Simulation summary

(0001) surface of β-Si3N4 with 6.0 OH and 6.0 NH groups per square nanometre, reaction Ru(PhEt)(Et-chd) → Ru(PhEt)* + Et-chd (Ru(PhEt)(Et-chd) = (1-ethyl-1,4-cyclohexadiene)(ethylbenzene)ruthenium), cell footprint 1.50 nm², gas pressure set to 10 Pa | transition-state theory on optB88-vdW//r²SCAN+rVV10 (remark: r2SCAN+rVV10 missed its lab check on sticking probabilities; a lower path may exist; from a constrained structure, not a true saddle; the slab has a lower form; with estimated vibrations) | log₁₀ of the net reaction rate per surface site (s⁻¹) at 150 °C, side reactions ignored -24.4 | log₁₀ of the net reaction rate per surface site (s⁻¹) at 250 °C, side reactions ignored -20.0 | log₁₀ of the net reaction rate per surface site (s⁻¹) at 350 °C, side reactions ignored -17.0 | log₁₀ of the net reaction rate per surface site (s⁻¹) at 450 °C, side reactions ignored -14.9
perovskite compound LaAlO3, (001) epitaxial film at a biaxial misfit strain of -1%, I4/mcm phase, pseudocubic axes chosen so that a ≤ b | LDA (remark: the same calculation in PBEsol on the r2SCAN+rVV10 structure missed its lab check) | electronic contribution to the permittivity along a 4.71 | high-frequency relative permittivity ε∞ in the b direction 4.71 | optical-frequency dielectric constant for E ∥ c 4.85
the aqueous cleavage of the Ge-Si bond of GeH(SiH3)(OH)-SiH3 (a cluster model of SiGe) by OH⁻, 3 further explicit waters, etchant at 1 mol/L, associative path | DLPNO-CCSD(T)/CBS//B3LYP-D4 plus ωB97M-V/SMD solvation (remark: this method missed its lab check) | ΔG(separated reactants → product complex) at 25 °C -3.9 kJ mol⁻¹
the reaction SiF2N(CH3)2* → N(CH3)2* + SiF2* on Si-terminated tetragonal MoSi2(112) | optB88-vdW//rev-vdW-DF2 (remark: not checked against measurements) | energy of reaction with all species adsorbed separately 0.46 eV